Ni substituting for Au (site 2 of 2) in Tl2Au4S3 [Pmmn] (1 in 16) was studied in HSE06 (remark: doubtful: it includes the strain energy of another functional's geometry), where its substitution energy equals -0.14 eV.

Within LDA, the Zn_{Al} defect in tetragonal Ti3Al [I4/mmm] (site fraction 1/9) (remark: doubtful: it includes the strain energy of another functional's geometry) is found to have a substitution energy of 0.46 eV.

The O_{N} defect in orthorhombic MgZr3N [Pmmm] (site fraction 1/6) was studied in SevenNet-l3i5 (machine-learned potential), where its substitution energy equals -0.88 eV.

The Ge_{Al} defect in orthorhombic InAlPAs [I212121] (site fraction 1/8) was studied in LDA (remark: doubtful: it includes the strain energy of another functional's geometry), where its substitution energy equals 1.85 eV.

In substituting for Pb in PbS2 [Pa-3] (1 in 16) was studied in MS2 (remark: doubtful: it includes the strain energy of another functional's geometry), where its substitution energy equals 0.43 eV.

Within HSE06, the Zr_{Ga} defect in spinel ZnGa2O4 (site fraction 1/8) is found to have a substitution energy of -1.34 eV.

Within SCAN+rVV10, the As_{Se} defect (next to 3 Pt) in trigonal Sn4PtS8Se2 [P3m1] (site fraction 1/6) (remark: doubtful: it includes the strain energy of another functional's geometry) is found to have a substitution energy of 0.76 eV.

Within LDA, the Si_{Ge} defect in chalcopyrite ZnGeAs2 (site fraction 1/10) (remark: doubtful: it includes the strain energy of another functional's geometry) is found to have a substitution energy of -0.20 eV.

Within r2SCAN+SOC, the Ga_{Sn} defect (next to 1 Ge and 3 Sn) in trigonal Sn5Ge7 [P3] (site fraction 1/15) (remark: doubtful: it includes the strain energy of another functional's geometry) is found to have a substitution energy of -0.19 eV.

Within PET-MAD-S 1.6 (machine-learned potential), the Ag_{Cd} defect in rhombohedral CdZn3Se3Te [R3m] (site fraction 1/4) is found to have a substitution energy of 1.37 eV.

The Ti_{Hf} defect in rhombohedral Hf3N [R-3c] (site fraction 1/24) was studied in r2SCAN, where its substitution energy equals 0.14 eV.

Within PET-OMat-S (machine-learned potential), the Ag_{Pb} defect in tetragonal Cs2PbCrCl6 [I4/m] (site fraction 1/4) is found to have a substitution energy of 0.76 eV.

Within PET-OMAD-S (machine-learned potential), K substituting for Na in Na2LiAu3 [P63/mmc] (1 in 12) is found to have a substitution energy of 0.45 eV.

Within HSE06, Ba substituting for Sr in Sr2ZrTiO6 [C2/m] (1 in 6) (remark: doubtful: it includes the strain energy of another functional's geometry) is found to have a substitution energy of 0.14 eV.

Within HSE06, the Cu_{Ag} defect (8-fold site) in hexagonal SrAg4Zn [P-6m2] (site fraction 1/24) is found to have a substitution energy of 0.21 eV.

Ba substituting for K (12-fold site) in K8Na3Tl13 [R-3m] (1 in 8) was studied in PBEsol, where its substitution energy equals -0.60 eV.